Formula	Space group	Theory	Elastic constant (C11) [GPa]	Elastic constant (C12) [GPa]	Elastic constant (C13) [GPa]	Elastic constant (C22) [GPa]	Elastic constant (C23) [GPa]	Elastic constant (C33) [GPa]
Zn$_2$(O$_2$)F$_4$	C2/m, #12	r2SCAN+rVV10	106	41.5	15.4	104	17.3	26.1